DFT results

formula & space group & theory & computed smallest direct gap [eV] \\
\hline
Cd5Se2Te3 & R3m & PBEsol & 0.169 \\